DFT results

Q: What does HSE06 give for a pair made of a substitutional nitrogen atom and a substitutional magnesium atom in C in Fd-3m, cubic (charge 0, spin 1/2, about Cs symmetry, nucleus: C with 4 C at 1.52 to 1.55 Å, 2.3 Å from the atom with the most spin, mean of 2 alike)?
A: The smallest-magnitude principal value of the ¹³C hyperfine tensor is 24.6 MHz, the principal ¹³C hyperfine coupling constant of intermediate magnitude is 24.9 MHz, the ¹³C hyperfine tensor eigenvalue with the largest absolute value is 41.2 MHz and the core-polarization contribution to the ¹³C isotropic hyperfine coupling constant is -5.14 MHz.

Q: What does HSE06 give for a pair made of an oxygen interstitial defect and scandium incorporated on the silicon sublattice in 4H-SiC (4H polytype, charge +1, spin 1, on the quasi-cubic site of Si, about C1 symmetry, nucleus: C with 3 Si at 1.82 to 1.85 Å and 1 Sc at 2.08 Å, 3.58 Å from the atom with the most spin) (remark: the ground state is unsure)?
A: The smallest-magnitude principal value of the ¹³C hyperfine tensor is -1.26 MHz, the principal ¹³C hyperfine coupling constant of intermediate magnitude is -1.47 MHz, the ¹³C hyperfine tensor eigenvalue with the largest absolute value is 15.1 MHz and the core-polarization contribution to the ¹³C isotropic hyperfine coupling constant is -6.25 MHz.